Calculated properties

According to r2SCAN+rVV10, the reaction O-H* + SiPh(OMe)3 → O-Si(OMe)3* + C6H6 (first ligand exchange) on silanol-terminated SiO<sub>2</sub>(101) in the α-cristobalite structure, α<sub>OH</sub> = 4.9 OH/nm² (single silanols only) (1.63 nm² cell) has a ΔZPE‡ (transition state minus adsorbed state) of -0.14 eV, a ΔZPE of the transition state relative to the separated reactants of -0.13 eV, a zero-point correction to E<sub>ads</sub> before reaction of 0.01 eV and a zero-point energy correction to the reaction energy from the separated reactants to the separated products of 0.03 eV. According to r2SCAN+rVV10, the reaction GeCl4(g) + H* → GeCl3* + HCl(g) (exchange with a surface group; the two bonds swap partners) at a surface Si atom on hydrogen-passivated silicon (110) surface (1.25 nm² cell) has a zero-point correction to the barrier height measured from the adsorbed reactants of -0.11 eV, a zero-point energy of the transition state relative to that of the isolated reactants of -0.09 eV, a zero-point correction to the adsorption energy of the unreacted molecule of 0.01 eV and a zero-point energy correction to the reaction energy (separated reactants to separated products) of -0.04 eV.